- tetragonal SrCaCu₂S₄ (space group #123): SevenNet-l3i5 (machine-learned potential) mean atomic volume 20.5 A^3/atom